PBEsol run on ordered Sr₀.₇₅Ca₀.₂₅Se [Pm3̄m] finished: ε(0) = 12.8
PBEsol run on RbBeAs [P63/mmc] (remark: doubtful) finished: ε(0) = 10.7
PBEsol run on K2NiF4-type Sr₂TiO₄, (001)-plane biaxial strain: +0.5% finished: ε(0) = 75.7 [experiment: unstrained Sr2TiO4 (I4/mmm): static permittivity = 50]
PBEsol run on KIBr₂ [R3̄m] finished: ε(0) = 5.9
PBEsol run on CaZrTeO₆ [P312] finished: ε(0) = 13.0
PBEsol run on RbKCdO₂ [I4mm] finished: ε(0) = 7.4
r2SCAN+D4 run on Cs2UO2Cl4 [C2/m] finished: ε(0) = 5.9
PBEsol run on trigonal LiNbO₃ finished: ε(0) = 38.6 [experiment: static permittivity = 28 (single crystal, 298 K, component along modulating field)]
PBEsol run on alpha-UH₂O₄, (100)-plane biaxial strain: +2% finished: ε(0) = 10.5
AM05 run on 3C-SiC [F-43m], +2% biaxial strain in the (111) plane, other dimensions held finished: ε(0) = 10.6 [experiment: unstrained SiC (3C, F-43m): static permittivity = 9.7 (300 K)]